Calculated properties

According to HSE, Be incorporated on the Si sublattice in 3C-SiC in #216 (net spin 2 μB at charge 0 and 1 μB at charge -1) (remark: the spin is unsure; the carrier changes its orbital on the way; from an extrapolated curve; such barriers missed their lab check, and real ones can be far lower) has an activation barrier for capture of an electron at charge 0, Marcus model of 1.14 eV, a classical barrier for hole capture at charge state -1 (configuration-coordinate diagram) of 0.01 eV and a ΔE_b for h⁺ capture (Marcus), initial charge state -1 of 0.00 eV.
According to DD-r2SCAN, a substitutional As impurity paired with Cl at an interstitial site in Si-I (net spin 0 μB at charge +2 and 1 μB at charge +1) (remark: one charge is never the lowest (negative U); the pair isn't bound at some charges; such barriers missed their lab check, and real ones can be far lower) has an activation barrier for capture of an electron at charge +2, Marcus model of 0.18 eV and a ΔE_b for h⁺ capture (Marcus), initial charge state +1 of 0.13 eV.